r2SCAN+rVV10 predicts that ScHf5CuTe2 [Amm2] has a ΔH_f of -0.50 eV atom⁻¹. r²SCAN predicts that Tl₂AlTi(AsO₄)₃ [P2₁3] has a ΔH_f of -1.89 eV atom⁻¹. r²SCAN predicts that Ta₂WAu₃ [P4/mmm] has a ΔH_f of -0.08 eV atom⁻¹. r2SCAN+rVV10 gives InPS [Pnma] a ΔH_f of -0.40 eV atom⁻¹.